| formula | symmetry | method | V/N [Å³ per atom] |
|---|---|---|---|
| CuFe$_2$Cr$_3$S$_8$ | No. 160 | r2SCAN meta-GGA | 17.4 |